Calculated properties

| Compound | System | Theory | Remark | Result |
|---|---|---|---|---|
| bare m-HfO2(001) surface | ordered monolayer of the phosphonic acid C2H7O3P (R-PO(OH)2 → RPO3H* + H*, R = ethyl, H* on a surface anion) | BEEF-vdW on rev-vdW-DF2 geometries | this kind of calculation missed its lab check; at one density or more, protons moved, so the layer isn't quite the equation's product; at one density or more, includes a rearrangement of the surface | grafting density that minimizes the energy per molecule (candidates 2.53 and 3.79) 2.53 molecules/nm² |
| bare Cu(111) | ordered monolayer of the thiol C6H5F9S (R-SH → RS* + ½ H2, R = 1H,1H,2H,2H-perfluorohexyl) | rev-vdW-DF2 | this kind of calculation missed its lab check; without the metal adatoms that real thiolates bind | grafting density giving the lowest per-molecule energy (of 2.6, 3.04 and 3.64) 3.04 molecules/nm² |